## zincblende GaAs in F$\bar{4}$3m, H$_{\mathrm{i}}$-As$_{\mathrm{Ga}}$ associate, charge 0, spin 1/2, about C3v symmetry, nucleus: As with 3 Ga at 2.43 Å, 4.06 Å from the atom with the most spin
DD-PBE0 on HSE06 geometries results
remark: this charge is never the stable one; the isotropic part lacks core polarization
isotropic hyperfine coupling to arsenic-75: 96.3 MHz
b(⁷⁵As) (anisotropic hf term, A∥ = a + 2b): 20.9 MHz